Calculations on the band of the symmetric Si-O stretch of O bonded to Ga and Si (mixed with the Ga-O stretch of O bonded to Ga and Si; one mode per cell) at the reacting site after the step O-H* + O-SiH2(NHtBu)* → (O)2SiH2* + tBuNH2 (earlier: SiH2(NHtBu)2 binds at O-H and loses NHtBu as tBuNH2) on amorphous InGaZnO4 with a surface OH density of 6.9 nm⁻² (cell area 1.2 nm²) with PBEsol (remark: such values missed their lab check in r2SCAN+rVV10; one small patch, and a learned potential made the glass; the product may have lower forms) yield an ω_harm of 927 1/cm.
Calculations on the band of the Al-O stretch of OH bonded to two Al (mixed with the bend of OH bonded to two Al; 2 modes per cell) at the reacting site before the step O-H* + O-Hf(OH)3* → (O)2Hf(OH)2* + H2O (earlier: HfCl4 binds at O-H and loses Cl as HCl, then H2O replaces the grafted group's Cl with OH, releasing HCl (three times)) on hydroxylated alpha-Al2O3 (0001) carrying 15.3 × 10¹⁴ bridging OH/cm² (cell area 1.4 nm²) with rev-vdW-DF2 (remark: such values missed their lab check in r2SCAN+rVV10; less sure, as it couples to atoms that were held) yield a harmonic band position averaged over modes with intensities as weights of 689 1/cm.
Calculations on a gain peak (mostly the umbrella of CH3 bonded to Al; the higher in wavenumber of 2 such) in the infrared difference spectrum (after less before, reacting groups only, field normal to the surface, 20 cm-1 line width) of the step O-SiMe3* + [AlMe2(OiPr)]2 → O-Al2Me3(OiPr)2* + SiMe4 (earlier: SiMe3(NMe2) binds at O-H and loses NMe2 as HNMe2) on hydroxylated (101) face of α-cristobalite SiO2 with 4.9 OH nm⁻² present as single silanols (cell area 1.6 nm²) with r2SCAN+rVV10 (remark: such values missed their lab check in r2SCAN+rVV10; the product may have lower forms) yield an ω_harm of 1213 1/cm.
Calculations on the band of the O-H stretch of hydrogen-bonded OH bonded to two Hf (the lower in wavenumber of 2 such; one mode per cell) at the reacting site before the step O-H* + O-MoO2Cl* → (O)2MoO2* + HCl (earlier: MoO2Cl2 binds at O-H and loses Cl as HCl) on hydroxylated monoclinic HfO2(-111) slab carrying 2.3 bridging and 2.3 terminal OH groups per square nanometer (cell area 1.3 nm²) with rev-vdW-DF2 (remark: such values missed their lab check in r2SCAN+rVV10; other bonds also changed, which the equation doesn't show) yield an ω_harm of 3066 1/cm.
Calculations on the band of the Si-C stretch of CH3 bonded to Si (mixed with the rock of CH3 bonded to Si; 3 modes per cell) at the reacting site after the step N-H* + SiMe3(NMe2) → N-SiMe3* + HNMe2 on β-Si3N4(10-10) surface terminated with 4.5 NH2 and 4.5 NH per nm² (cell area 1.3 nm²) with HSE06-D3(BJ) (remark: such values missed their lab check in r2SCAN+rVV10; the product may have lower forms) yield a harmonic band position averaged over modes with intensities as weights of 685 1/cm.
With PBEsol at r2SCAN's lattice, we obtain for the complex formed by a native nitrogen interstitial and phosphorus replacing nitrogen in wurtzite gallium nitride in P6_3mc (charge 0, Cs symmetry, local vibrational mode: the highest of 4, shared by the defect's N and P) a harmonic vibrational wavenumber of 984 1/cm.
Calculations on the band of the symmetric C-H stretch of CH3 bonded to N (6 modes per cell) at the reacting site after the step Hf(NMe2)4 → Hf(NMe2)3* + NMe2* on ruthenium(0001) carrying a quarter monolayer of oxygen in hcp hollows, (2×2) (cell area 1.0 nm²) with rev-vdW-DF2 (remark: such values missed their lab check in r2SCAN+rVV10; the product may have lower forms) yield a harmonic band position averaged over modes with intensities as weights of 2860 1/cm.
With rev-vdW-DF2, we obtain for the band of the scissor of CH2 bonded to two C (one mode per cell) at the reacting site after the step Si-H* + Ru(EtCp)(dmpd) → Si-Ru(EtCp)* + Hdmpd (dmpd = 2,4-dimethylpentadienyl) on Si(100)-(2×1) with the dangling bond of each dimer atom saturated by H (cell area 1.2 nm²) (remark: the product may have lower forms) an ω_harm of 1411 1/cm.
Calculations on the complex formed by hydrogen at an interstitial site and aluminum replacing lanthanum in hexagonal lanthanum oxide in P-3m1 (charge -1, Cs symmetry, local vibrational mode: the 3rd highest of 7) with RPBE at r2SCAN's lattice yield a harmonic vibrational frequency (70-site supercell, single k-point) of 784 1/cm.
Calculations on the complex formed by lithium at an interstitial site and an aluminum substitutional in diamond-cubic germanium in Fd-3m (at the measured lattice, charge 0, C3v symmetry, local vibrational mode: the 2nd highest of 4, 2-fold degenerate) with r2SCAN yield a harmonic vibrational wavenumber of 368 1/cm, a harmonic vibrational frequency (64-site supercell, single k-point) of 376 1/cm and an ω_harm (⁶Li substituted for ⁷Li at the defect Li) of 391 1/cm.